First-principles data

PBEsol gives AgInMgSe3 [Cm, No. 8] a shear modulus (VRH average) of 13.63 GPa, an E_VRH of 37.54 GPa, a Poisson's ratio (Voigt–Reuss–Hill average) of 0.377, a longitudinal sound velocity v_l (polycrystalline) of 3.727 km/s, a polycrystalline shear wave velocity of 1.656 km/s and a Debye temperature Θ_D from the average sound velocity of 185.6 K.
optB88-vdW predicts that La3Rh9B2Ge [P-3m1] has a near-Fermi-level density of states (DOS, window half-width ≈ 0.4 eV) of 0.579 states/eV per atom.
HSE06 predicts that a (001) film of RhPt2 (about 12 Å thick, with Ni for the outermost Pt) has a calculated E_g of 0.00 eV.
HSE12s predicts that MoO12RuSr4Ti2 [I4/mmm, No. 139] has a conduction-band effective mass of 1.36 m_0.
BEEF-vdW predicts that Ga2IrSc (001) [P21/m, No. 11] (9.6 Å thick film) (remark: doubtful: it includes the strain energy of another functional's geometry) has a γ_surf of 1.19 J m⁻².
BEEF-vdW gives the (100) surface of TaRu2Ge [I4/mmm] (10.3 Å film) an E_vac − E_F of 4.67 eV.
HSE12s predicts that S2Sc5 (001) [C2/c, No. 15] (12.4 Å thick film) (remark: doubtful: it includes the strain energy of another functional's geometry) has a γ_surf of 1.30 J m⁻².
HSE12 predicts that Al2Pd3Y [P63/mmc, No. 194] has a near-Fermi-level density of states (DOS, window half-width ≈ 0.4 eV) of 0.317 states/eV per atom.